First-principles data

Calculations on H2S on an initially clean (100) surface of TiC (coverage 0.82 per nm², reacted: split into SH (on C and Ti) and H (on C), 1 S-H bond opened) with RPBE (remark: the same calculation in r2SCAN+rVV10 missed its lab check; other products may be lower) yield a reactive adsorption energy from the gas (negative if exothermic) of -0.38 eV.
Calculations on the Σ5 (430)/(100)[001] asymmetric tilt grain boundary in fcc Au with LAK + Landauer transport (remark: the same calculation in r2SCAN missed its lab check) yield a specific resistance of 0.260 fΩ m², a mean electron reflection probability (incident from the (430) grain) of 20.1 %, a mean electron reflection probability (incident from the (100) grain) of 17.4 % and a Landauer conductance per area of 0.7195 ×10¹⁵ S/m².
Calculations on N_O near the interface of an a-SiO2 layer on a-InGaZnO4 (model #2) (1.5 Å into the amorphous InGaZnO4 from interface 1) with r2SCAN meta-GGA (remark: one site in one model; a metastable level in HSE06; the glass itself may hold the carrier; an unsure charge correction; the same calculation in HSE06 missed its lab check) yield a transition level above valence band of amorphous InGaZnO4 (+3/+2) of 0.20 eV.
With HSE06 hybrid DFT, we obtain for a Ta_Ga center in monoclinic gallium oxide (in its lowest form at each charge) (remark: the supercell may bias an open shell's anisotropy; not checked against measurements) a transition level above the valence band top at a hydrostatic volume change of -1.5% (+2/+1) of 3.858 eV, a transition level above the valence band top at a hydrostatic volume change of +1.5% (+2/+1) of 3.852 eV, a transition level above the valence band top at -2% biaxial strain in the (001) plane (+2/+1) of 3.941 eV, a transition level above the valence band top at +2% biaxial strain in the (001) plane (+2/+1) of 3.664 eV, a transition level above the valence band top at -1% strain under uniaxial stress along [100] (+2/+1) of 3.861 eV and a transition level above the valence band top at +1% strain under uniaxial stress along [100] (+2/+1) of 3.846 eV.